gaseous BH(AsH3), name: (arsine)hydridoboron / B2GP-PLYP-D3(BJ)//ωB97X-D3(BJ) (remark: a ground state's spin is unsure; a species has a lower, rearranged form; the neutral has a lower form) / singlet–triplet electronic energy gap (ES − ET) 0.04 eV
gaseous MoCl2(NH2)⁺, triplet, cation of: amidodichloromolybdenum / ωB97M-V//ωB97X-D3(BJ) (remark: the singlet is spin-contaminated, so the true gap is probably about twice this) / singlet–triplet electronic energy gap (ES − ET) 0.27 eV
gaseous MoCpF2⁻, triplet, anion of: (cyclopentadienyl)difluoromolybdenum / B2GP-PLYP-D3(BJ)//ωB97X-D3(BJ) / singlet–triplet electronic energy gap (ES − ET) 0.25 eV / quintet–triplet electronic energy gap (EQ − ET) 0.54 eV
gaseous MoCl2(OEt)⁺, triplet, cation of: dichloro(ethoxo)molybdenum / PBE0-D3(BJ)//ωB97X-D3(BJ) (remark: the singlet is spin-contaminated, so the true gap is probably about twice this) / singlet–triplet electronic energy gap (ES − ET) 0.28 eV
gaseous Ru(acac)⁺, triplet, cation of: (acetylacetonato)ruthenium / ωB97M-V//ωB97X-D3(BJ) (remark: the singlet is spin-contaminated, so the true gap is probably about twice this) / singlet–triplet electronic energy gap (ES − ET) 0.36 eV
gaseous Os(OH)2, name: dihydroxoosmium / B2GP-PLYP-D3(BJ)//ωB97X-D3(BJ) (remark: the singlet is spin-contaminated, so the true gap may differ much; a ground state's spin is unsure) / singlet–triplet electronic energy gap (ES − ET) 0.16 eV
gaseous TaCl3Br⁻, triplet, anion of: bromotrichlorotantalum / r²SCAN-D4//ωB97X-D3(BJ) (remark: the singlet is spin-contaminated, so the true gap may differ much; a ground state's spin is unsure) / singlet–triplet electronic energy gap (ES − ET) 0.13 eV
gaseous Zr(OiPr)⁺, triplet, cation of: isopropoxozirconium / PBE0-D3(BJ)//ωB97X-D3(BJ) (remark: the singlet is spin-contaminated, so the true gap is probably about twice this) / singlet–triplet electronic energy gap (ES − ET) 0.23 eV
gaseous Mo(PF3)2, name: bis(trifluorophosphine)molybdenum / ωB97M-V//ωB97X-D3(BJ) (remark: a ground state's spin is unsure) / singlet–triplet electronic energy gap (ES − ET) 0.02 eV
gaseous Si(NHMe)⁻, triplet, anion of: (methylamido)silicon / r²SCAN-D4//ωB97X-D3(BJ) (remark: a ground state's spin is unsure; the ion is at best metastable) / singlet–triplet electronic energy gap (ES − ET) 0.06 eV
gaseous Ni(OH)2, name: dihydroxonickel / ωB97M-V//ωB97X-D3(BJ) (remark: the singlet is spin-contaminated, so the true gap is probably about twice this) / singlet–triplet electronic energy gap (ES − ET) 0.55 eV
gaseous Ni(EtCp)⁺, triplet, cation of: (ethylcyclopentadienyl)nickel / r²SCAN-D4//ωB97X-D3(BJ) (remark: the singlet is spin-contaminated, so the true gap is probably about twice this; a ground state's spin is unsure) / singlet–triplet electronic energy gap (ES − ET) 0.30 eV